Simulation summary

| compound | space group | case | method | remark | result |
|---|---|---|---|---|---|
| tetragonal RbAuC$_{2}$ | P4/mmm, tetragonal | neutral interstitial Cu atom, 32-atom cell | PBEsol+D3(BJ) | doubtful | total spin magnetic moment of the cell 0.183 Bohr magnetons; largest single-site spin moment (m$_{max}$) 0.019 Bohr magnetons |
| monoclinic CoNi$_{2}$Cu$_{5}$ | Pm, monoclinic | - | HSE06 | - | electronic density of states near the Fermi level (within about 0.4 eV) 0.260 states/eV per atom; spin polarization near E$_{F}$ -18.22 %; largest single-site spin moment (m$_{max}$) 2.186 Bohr magnetons |
| tetragonal CaLa$_{2}$Zn | P4/mmm, tetragonal | neutral vacancy on the Zn sublattice, 32-atom cell | rev-vdW-DF2 | - | electronic density of states near the Fermi level (within about 0.4 eV) 1.237 states/eV per atom |
| tetragonal TaCo$_{4}$Al$_{3}$ | I4/mmm, tetragonal | (100) surface plane, 10.2 Å film | HSE06 | - | net magnetic moment μ 0.5 μB/atom |
| Mg2LaZn2Sn2 | - | (11-20) film, about 9 Å thick (on the ordered crystal's own axes), with Li for the outermost Mg | PBEsol | - | electronic density of states near the Fermi level (within about 0.2 eV) 0.321 states/eV per atom |
| γ-Ni$_{31}$Si$_{12}$ | - | neutral vacancy on the Ni sublattice (site 8 of 8), 43-atom cell | LDA (VWN) | - | electronic density of states near the Fermi level (within about 0.4 eV) 0.689 states/eV per atom |
| monoclinic Ti$_{6}$C$_{5}$O | C2/m, monoclinic | (010) surface plane, 13.6 Å film | r2SCAN | - | electronic density of states near the Fermi level (within about 0.2 eV) 0.358 states/eV per atom |
| rhombohedral Be$_{6}$NiZn | R$\bar{3}$m, rhombohedral | (11$\bar{2}$0) surface plane, 3.7 Å film | r²SCAN+rVV10 | - | γ$_{surf}$ 1.9 J/m² |
| trigonal CoAuIn$_{3}$ | P3m1, trigonal | Sn at the In position (9-fold site), 1 in 18 | PBEsol | - | electronic density of states near the Fermi level (within about 0.4 eV) 0.380 states/eV per atom |
| monoclinic CuAuF$_{5}$ | C2/c, monoclinic | Cl at the F position (next to 1 Au), 1 in 20 | GW (G0W0@r²SCAN) | - | theoretical largest energy gap near the Fermi level 3.711 eV; theoretical occupied-unoccupied gap 3.711 eV |
| tetragonal LaIr$_{2}$GaGe | P4/nmm, tetragonal | neutral Ga interstitial, 30-atom cell, from the pure elements | r2SCAN | - | formation energy 2.9 eV |
| B2 cobalt aluminide | Pm$\bar{3}$m, cubic | vanadium at the Co position, 1 in 16 | PBEsol | - | substitution energy 1.7 eV |